Calculated properties

compound; space group; case; theory; remark; result
tetragonal ordered CoGa₀.₅Al₀.₅; P4/mmm; -; PBE; -; volume per atom 11.9 A^3/atom
rhombohedral WSiC₂; R3m; neutral silicon vacancy, supercell size: 28 atoms; PBE; -; electronic density of states near the Fermi level (within about 0.4 eV) 0.376 states/eV per atom
monoclinic SnHfS₄; P2/m; atomically thin sheet, 1 layer thick; HSE06; -; ionization energy 7.19 eV
orthorhombic CoMnSi; Pnma; (001)-oriented surface, slab thickness = 10.2 Å; MACE-MPA-0 (machine-learned potential); -; surface formation energy 2.23 J/m^2
CdSnAs2; R-3m; (11-20) surface, 7.9 Å film; LDA; -; electronic density of states near the Fermi level (within about 0.2 eV) 0.444 states/eV per atom
NaLiGeTeO6; R3; -; PBEsol+D3(BJ); doubtful: it includes the strain energy of another functional's geometry; ΔEf -1.71 eV/atom
monoclinic ordered Hf₀.₅Zr₀.₅Si; P2₁/c; (010)-oriented surface, slab thickness = 13.8 Å; PBE; doubtful: it includes the strain energy of another functional's geometry; surface formation energy 2.45 J/m^2
TiPdSi2; P21/m; (010) surface, 7.0 Å film; LDA; -; work function 4.73 eV